Computed values

BaPdSi3 [I4mm], (100) surface, 6.6 Å film by AM05 (remark: doubtful: it includes the strain energy of another functional's geometry) -> E_surf 0.9 J/m²